B3P2N (Cmc2_1); DFT-PBEsol; mean atomic volume: 9.4 A^3/atom
α-lead(II) oxide, 2D form, 2L; DFT (LDA); E_vac − E_VBM: 4.61 eV
W2Se3Te (P3m1), neutral W vacancy (next to 6 Se), 24-atom cell; PBE+D3(BJ) (remark: doubtful: the moment doesn't fit the electron count, so bands are partly filled on this k-mesh); calculated energy separation between the highest filled and lowest empty states: 0.000 eV
SnPbPt2S3Se5, 2D form; PET-OMat-S (machine-learned potential); highest zone-center phonon frequency of the computed cell: 304.0 cm-1; ΔE_mix vs. isostructural 2D Sn2Pt2S3Se5 and 2D Pb2Pt2S3Se5: 0.668 meV per atom